Calculations on an O atom (bonded to 1 In and 2 Ga; 2.72 Å from the defect) at an O vacancy holding two H (charge 0; as two H on metals; the missing O was bonded to 2 In and 2 Ga; nearest metals Ga at 2.2 Å, In at 2.3 Å, In at 2.4 Å, Ga at 2.5 Å and In at 3.4 Å) in amorphous 2:3:1 indium-gallium-zinc oxide with HSE06 on r2SCAN geometries (remark: such values missed their lab check; a learned potential made the glass) yield a C_Q(¹⁷O) of -4.70 MHz. Calculations on an O atom (bonded to 2 In and 2 Zn; 3.37 Å from the defect) at an O vacancy (charge 0; the missing O was bonded to 1 Ga and 2 Zn; nearest metals Ga at 1.4 Å, Zn at 1.5 Å, Zn at 2.1 Å, Zn at 3.1 Å and In at 3.5 Å) in amorphous 2:1:3 indium-gallium-zinc oxide with HSE06 on r2SCAN geometries (remark: such values missed their lab check; a learned potential made the glass) yield a C_Q(¹⁷O) of 2.00 MHz. With HSE06 on r2SCAN geometries, we obtain for an O atom (bonded to 3 Ga; 2.88 Å from the defect) (the higher in coupling of 2 such) at an O vacancy holding one H (charge -1; as H on metal; the missing O was bonded to 3 Ga; nearest metals Ga at 1.6 Å, Ga at 1.9 Å, Ga at 2.1 Å, Ga at 3.2 Å and Ga at 3.4 Å) in Ga2O3 in the amorphous phase (remark: such values missed their lab check; a learned potential made the glass; metals trap two of the electrons) a C_Q(¹⁷O) of 5.85 MHz. Calculations on an O atom (bonded to 2 Ga and 2 Zn; 3.89 Å from the defect) at interstitial H (charge -1; as a hydroxyl; nearest metals Ga at 2.4 Å, Ga at 2.6 Å, Zn at 2.7 Å, Ga at 2.8 Å and Ga at 2.8 Å) in amorphous ternary oxide containing gallium and zinc in a mole ratio of 1 to 1 with HSE06 on r2SCAN geometries (remark: such values missed their lab check; a learned potential made the glass; metals trap two of the electrons) yield a C_Q(¹⁷O) of 3.27 MHz. With r²SCAN, we obtain for an O atom (bonded to 2 In and 1 Ga; 3.97 Å from the defect) at an O vacancy (charge +2; the missing O was bonded to 1 In, 1 Ga and 1 Zn; nearest metals In at 2.2 Å, Ga at 2.5 Å, Zn at 2.7 Å, Zn at 2.7 Å and In at 3.5 Å) in amorphous In-Ga-Zn oxide (In:Ga:Zn = 3:2:1) (remark: such values missed their lab check; a learned potential made the glass) a C_Q(¹⁷O) of 3.85 MHz and a quadrupolar asymmetry of 0.28. With r2SCAN with semicore states, we obtain for an O atom (bonded to 1 In and 2 Ga at 1.85 to 2.22 Å) in amorphous In-Ga oxide (In:Ga = 1:2) (defect-free, quenched sample 3) (remark: such values missed their lab check; a learned potential made the glass) a C_Q(¹⁷O) of 4.48 MHz. With HSE06 on r2SCAN geometries, we obtain for an O atom (bonded to 3 In; 2.56 Å from the defect) at an O vacancy holding two H (charge 0; as two H on metals; the missing O was bonded to 4 In; nearest metals In at 2.1 Å, In at 2.2 Å, In at 2.4 Å, In at 2.9 Å and In at 3.9 Å) in In2O3 in the amorphous phase (remark: such values missed their lab check; a learned potential made the glass) a C_Q(¹⁷O) of 4.71 MHz. With LAK on r2SCAN geometries, we obtain for an O atom (bonded to 2 In and 1 Zn; to 3 In and 1 Zn without the defect; 3.64 Å from the defect) at interstitial H (charge -1; as H on metal; nearest metals Zn at 1.6 Å, In at 2.0 Å, Zn at 2.4 Å, Zn at 2.7 Å and Zn at 3.1 Å) in amorphous ternary oxide containing indium and zinc in a mole ratio of 1 to 1 (remark: such values missed their lab check; a learned potential made the glass; usually not the lowest form at this charge; includes a lasting rearrangement of the glass) a C_Q(¹⁷O) of -2.51 MHz. With LAK on r2SCAN geometries, we obtain for an O atom (bonded to 3 Ga; 2.34 Å from the defect) at an O vacancy (charge +2; the missing O was bonded to 3 Ga; nearest metals Ga at 2.2 Å, Ga at 2.4 Å, Ga at 2.5 Å, Ga at 2.5 Å and Ga at 2.8 Å) in amorphous Ga-Zn oxide (Ga:Zn = 5:1) (remark: such values missed their lab check; a learned potential made the glass; includes a lasting rearrangement of the glass) a C_Q(¹⁷O) of 5.99 MHz. With LAK on r2SCAN geometries, we obtain for an O atom (bonded to 1 In, 2 Ga and 1 Zn; 3.91 Å from the defect) at an O vacancy with one H 3.2 Å away (charge -1; as H on metal; the missing O was bonded to 2 In, 1 Ga and 1 Zn; the metals nearest to the vacant site are Ga at 1.5 Å, In at 1.9 Å, In at 2.1 Å, Ga at 3.7 Å and In at 3.8 Å) in amorphous 4:1:1 indium-gallium-zinc oxide (remark: such values missed their lab check; a learned potential made the glass; it may ionize in a larger cell; metals trap two of the electrons, and in HSE06 such forms are almost never as stable as charge +1; includes a lasting rearrangement of the glass) a C_Q(¹⁷O) of 2.40 MHz. With r²SCAN, we obtain for an O atom (bonded to 2 Ga and 1 Zn; 2.91 Å from the defect) at interstitial H (charge +1; as a hydroxyl; nearest metals Zn at 2.3 Å, Zn at 2.5 Å, Ga at 2.6 Å, Zn at 2.8 Å and Ga at 2.9 Å) in amorphous ternary oxide containing gallium and zinc in a mole ratio of 1 to 2 (remark: such values missed their lab check; a learned potential made the glass; includes a lasting rearrangement of the glass) a C_Q(¹⁷O) of 4.62 MHz and a quadrupolar asymmetry of 0.21. With r²SCAN, we obtain for an O atom (bonded to 3 In and 1 Ga; 2.65 Å from the defect) at an O vacancy with one H 2.2 Å away (charge -1; as H on metal; the missing O was bonded to 4 In; the metals nearest to the vacant site are In at 1.8 Å, In at 2.0 Å, In at 2.4 Å, In at 2.6 Å and In at 3.7 Å) in amorphous 3:1:1 indium-gallium-zinc oxide (remark: such values missed their lab check; a learned potential made the glass; it may ionize in a larger cell; metals trap two of the electrons, and in HSE06 such forms are almost never as stable as charge +1; the sign means little, as η is near 1) a C_Q(¹⁷O) of 2.45 MHz and a quadrupolar asymmetry of 0.93.